## Fe2Co2Au3 (I4mm, no. 107)
GGA-PBE results
formation enthalpy: 0.12 eV atom⁻¹